Computed values

When the band of the symmetric N-C stretch of CH3 bonded to N (3 modes per cell) at the reacting site after the step La-O-H* + Hf(NMe2)4 → La-O-Hf(NMe2)3* + HNMe2 (earlier: LaCp3 binds at O-H and loses Cp as CpH, then H2O replaces the grafted group's Cp with OH, releasing CpH (twice)) on SiO2(101) (α-cristobalite, 4.9 single silanols/nm²) (1.6 nm² per periodic cell) is calculated with PBEsol (remark: such values missed their lab check in r2SCAN+rVV10; another conformer than in r2SCAN+rVV10; other bonds also changed, which the equation doesn't show; the product may have lower forms), the harmonic vibrational frequency (intensity-weighted average) is 955 1/cm.

We ran r2SCAN+rVV10 on the band of the antisymmetric C-H stretch of CH3 bonded to C (3 modes per cell) at the reacting site after the step O-H* + AlEt3 → O-AlEt2* + C2H6 on hydroxylated monoclinic HfO2(-111), with 2.3 terminal OH and 2.3 bridging OH per nm² (1.3 nm² cell) (remark: such values missed their lab check in r2SCAN+rVV10; the product may have lower forms) and found that its harmonic vibrational frequency (intensity-weighted average) is 3044 1/cm, its anharmonic vibrational frequency in the Morse approximation is 2911 1/cm and its harmonic wavenumber with deuterium substituted for hydrogen is 2252 1/cm.

When the band of the antisymmetric Si-N stretch of NH bonded to two Si (one mode per cell) at the reacting site before the step Ru(dmbd)(CO)3 → Ru(dmbd)(CO)2* + CO (dmbd = 2,3-dimethylbutadiene) on β-Si3N4(0001) with surface densities of 6.0 nm⁻² for NH2 and 6.0 nm⁻² for NH (1.5 nm² per periodic cell) is calculated with PBEsol (remark: such values missed their lab check in r2SCAN+rVV10; less sure, as it couples to atoms that were held), the harmonic wavenumber is 931 1/cm.

When the band of the Si-H stretch of SiH2 bonded to two O (the lower in wavenumber of 2 such; one mode per cell) at the reacting site after the step O-H* + O-SiH3* → (O)2SiH2* + H2 (earlier: SiH3(NiPr2) binds at O-H and loses NiPr2 as HNiPr2) on amorphous InGaZnO4 slab bearing 6.9 OH per square nanometer of surface (1.2 nm² per periodic cell) is calculated with PBEsol (remark: such values missed their lab check in r2SCAN+rVV10; one small patch, and a learned potential made the glass; the product may have lower forms), the harmonic wavenumber is 2038 1/cm.